DFT results

At the HISS level, an O vacancy with added Se near the interface of amorphous SiO2 on amorphous InGaZnO4 (1.3 Å into the amorphous InGaZnO4 from interface 1) (remark: one site in one model; includes a wider rearrangement of the stack; an unsure charge correction; the same calculation in HSE06 missed its lab check) shows a trap energy E_T − E_V for the +4/+2 transition, with respect to the a-InGaZnO4 valence band of 2.44 eV and a trap energy E_T − E_V for the +4/0 transition, with respect to the a-InGaZnO4 valence band of 2.52 eV.